First-principles data

With TASK, we obtain for interstitial O near the SiO2/Si(111) interface (0.7 Å into the Si from interface 2, bonded to 2 Si at charge 0, bonded to 2 Si at charge -2) (remark: one site in one model; shallow levels aren't counted; the defect moves or rebonds away from this site) a stable charge across the gap of Si of 0.00 e.
With GGA-PBEsol, we obtain for the iron impurity atom on the (111) facet of Pt in Fm-3m (unreconstructed stepped (332) surface, 12.8 Å wide terraces, close-packed B steps with triangular microfacets, one first-layer Pt at the step bottom replaced by Fe every 8.3 Å along the step) a height above the unrelaxed step edge of -2.18 Å, an offset from the unrelaxed step edge towards the lower terrace of 0.91 Å and a shortest Fe-Pt distance of 2.68 Å.
With r²SCAN+rVV10, we obtain for polar orthorhombic (Pca21) Hf0.5Zr0.5O2 with La on 6.25% of the cation sites and Ta on 6.25% of the cation sites ((001) film at 0% biaxial strain, one quasi-random Hf14Zr14La2Ta2O64 cell, uniform polarization reversal with oxygen crossing the cation planes, through Pbcm) (remark: not checked against measurements) a switching barrier of 139.7 meV per formula unit, an energy of the reversed state relative to the start, with the dopants left in place of 0.3 meV per formula unit and a spontaneous polarization (half the charge switched along c) of 68.4 μC/cm².
Calculations on the elementary step SiI2CH3* + * → SiICH3* + I* on Mo5Si3(110) with Si termination with harmonic transition-state theory on rev-vdW-DF2 (remark: this method missed its lab check on barriers) yield a log10 of the forward rate constant in s⁻¹ (200 °C) of 11.0, a log10 of the forward rate constant in s⁻¹ (300 °C) of 11.3, a log10 of the forward rate constant in s⁻¹ (400 °C) of 11.5 and a log10 of the backward rate constant in s⁻¹ (300 °C, per site at unit coverages) of 1.1.
With r²SCAN+rVV10, we obtain for the etch step CF3I(g) → CF3 (on 2 Mg and 1 O) + I (on 2 Mg), with the surface's Mg-O parted (CF3I breaking its C-I bond) on adsorbate-free MgO(100) (1.41 nm² surface cell) (remark: not checked against measurements) an adsorption energy before reaction (negative if bound) of -0.45 eV and a reaction energy (from the separated reactants to the product) of -1.66 eV.
With HSE06 on r²SCAN geometries, we obtain for monoclinic β-Ga2O3 (C2/m) with 4.17% of the Ga atoms replaced by Bi (1.6×10²¹ cm⁻³) (ordered array of neutral impurities, 6 nearest-neighbor O, pure host's r2SCAN lattice, local symmetry C_s, spin-orbit coupling neglected) (remark: not checked against measurements) a theoretical band gap of the undoped host of 4.149 eV and a theoretical gap between the doped cell's filled and empty bands (at the sampled k-points) of 2.817 eV.
Calculations on a platinum dopant on an aluminum site (Pt(Al)) in AlN (μ_tot(q = 0) = 3 μB, μ_tot(q = -1) = 2 μB) with r²SCAN yield a mass-weighted displacement ΔQ between the charge states (0/-1) of 3.13 amu^½ Å and a largest displacement of an atom between the charge states (0/-1) of 0.20 Å.
Calculations on an F atom (bonded to C; one of 2 alike) of intact adsorbed CF2 on bare Cu(111) (coverage 1.14 per nm²) with PBEsol ΔSCF on r²SCAN+rVV10 geometries (remark: not checked against measurements) yield a core-level F 1s binding-energy shift (relative to F bonded to C in gaseous CF2, after adding the adsorbate-free surface's work function) of -4.65 eV.
With r²SCAN+rVV10, we obtain for the Sn_3 cluster on the clean wurtzite ZnO(10-10) surface (most stable isomer not lying flat on the surface) a shortest Sn-Sn distance within the cluster of 2.65 Å, a shortest distance to a surface O atom of 2.11 Å, a net Bader charge on the cluster of 0.50 e, a net Hirshfeld spin moment on the cluster of 0.0 μB and an adhesion energy against the free cluster frozen in this shape (positive if bound) of 2.70 eV.
With binary-encounter-Bethe (BEB) theory on Hartree-Fock orbitals with an ωB97M-V threshold, we obtain for gaseous SiCl(SH) (name: chloro(sulfanyl)silicon) (remark: this method missed its lab check) a peak total electron-impact ionization cross section of 10.4 Å².
Calculations on the barium–vacancy complex (Ba(Hf)–V(O)) in monoclinic HfO2 in P21/c (charge -1, spin 1/2, on the O site with 3 Hf at a mean 2.08 Å, about C1 symmetry, nucleus: Hf with 6 O at 2.07 to 2.19 Å, with the most spin) with HSE (remark: hardly checked against measurements for such a metal; the orbital term is left out, and may be large; the isotropic part lacks core polarization) yield a principal ¹⁷⁷Hf hyperfine value (smallest in size) of 217 MHz, a principal ¹⁷⁷Hf hyperfine value (middle in size) of 225 MHz and a principal ¹⁷⁷Hf hyperfine value (largest in size) of 267 MHz.
Calculations on Pd on C's site in Si2CN4 in Aea2 with DD-RSH-CAM (remark: less sure for a partly filled d or f shell) yield a transition level above valence band (+1/0) of 2.25 eV, a transition level below conduction band (+1/0) of 5.21 eV, a transition level above valence band (0/-1) of 3.98 eV, a transition level below conduction band (0/-1) of 3.48 eV, a transition level above valence band (-1/-2) of 4.42 eV and a transition level below conduction band (-1/-2) of 3.04 eV.